Computed values

1. CaTa4O11 (space group P6322), V substituting for Ta (site 2 of 2), 1 in 8: DFT (r2SCAN) substitution energy E_sub 2.8 eV
2. SnGe3(0 0 1) slab (space group No. 63), hydrogen-terminated film, 8.3 Å thick: HISS computed minimum direct band gap 1.922 eV
3. Nb2WSi3Ge3 (space group No. 5): PET-OMAD-S (machine-learned potential) K0 169 GPa
4. YZn2Sn2 (space group Cmcm), (001) surface, 8.6 Å film: DFT (LDA) WF 4.0 eV
5. Sc5GaTe4 (space group No. 87), neutral V_{Sc} (next to 1 Ga and 5 Te), 30-atom supercell, referenced to the pure elements: hybrid DFT (HSE06) (remark: doubtful: it includes the strain energy of another functional's geometry) E_form 1.1 eV
6. Nb8AsP7 (space group Cmm2), neutral As-on-Nb antisite (site 2 of 5), 32-atom cell: DFT-PBEsol density of states within about 0.4 eV of the Fermi energy 0.361 states/eV per atom
7. ScIn2GaN4(0 1 0) slab (space group No. 8), slab thickness = 6.4 Å: r2SCAN+D3(BJ)-ATM EA 4.2 eV
8. Ni4CuIn (space group No. 216), neutral H_{i}, 24-atom supercell, referenced to the pure elements: optB88-vdW (remark: not the ground state; doubtful: it includes the strain energy of another functional's geometry) E_form 0.3 eV
9. Ni4Al (space group I4/m): rVV10 (remark: doubtful: it includes the strain energy of another functional's geometry) E_form -0.3 eV/atom
10. TaNbFe2B2 (space group Amm2), neutral B vacancy (site 1 of 2), 30-atom cell, from the pure elements: hybrid DFT (HSE06) (remark: doubtful: it includes the strain energy of another functional's geometry) E_form 3.1 eV
11. Cd4Zn4S5Te3 (space group No. 156), neutral V_{Zn} (next to 3 S and 1 Te), 48-atom supercell, referenced to the pure elements: DFT (r2SCAN) E_form 3.0 eV
12. double perovskite Ca2FeReO6: DFT-PBEsol (remark: doubtful) V/N 11 Å³ per atom